DFT results

With HSE06, we obtain for CdRh2O4 [Fd-3m] a theoretical electronic band gap of 2.8 eV.

Calculations on Na2TaBiO6 [R3, No. 146] with PBEsol yield a m_e* of 0.49 m_0.

With LDA, we obtain for Si5C [P3m1] (+1.6% biaxial strain in the (0001) plane) a V/N of 17 Å³/atom.

Calculations on TaNi2Si2 [I4/mmm, No. 139] with HSE12s (remark: without LO-TO splitting) yield a maximum zone-center phonon frequency (no LO-TO splitting) of 566 cm^-1.

With r2SCAN, we obtain for Ni5Ag [P4/mmm, No. 123] a density of states within about 0.2 eV of the Fermi energy of 1.122 states/eV per atom, a degree of spin polarisation around E_F of -74.81 % and a maximum local spin moment of 0.816 μB.

Calculations on TaRhNiLi [I-4m2, No. 119] (using the TaRhNiCu cell parameters) with r2SCAN+rVV10 yield a total magnetic moment per atom of 0.0 μ_B/atom.

With r2SCAN, we obtain for Ba2BN2Br [R-3m] a V/N of 25 Å³/atom.

With PET-OMat-S (machine-learned potential), we obtain for LiAgGa2Te4 [I-4, No. 82] (+3.6% uniaxial strain parallel to [110]) a V/N of 32 Å³/atom.

With HSE12, we obtain for Cs2Ba2AsSb [P4mm] (at 2 GPa) a theoretical electronic band gap of 2.0 eV.

With PBEsol, we obtain for Zr3Te [P4/mmm, No. 123] (remark: doubtful) a mean magnitude of the group velocity on the Fermi surface of 3.008 10⁵ m/s.

Calculations on K3LuBrCl5 [P1, No. 1] with r2SCAN (remark: doubtful) yield a hole effective mass m_h* harmonically averaged over directions of 2.912 m_0.

With PBEsol+U, we obtain for BaRuAsO6 [P312, No. 149] (remark: not the ground state) a density of states within about 0.2 eV of the Fermi energy of 0.344 states/eV per atom, a degree of spin polarisation around E_F of 60.37 % and a maximum local spin moment of 1.734 μB.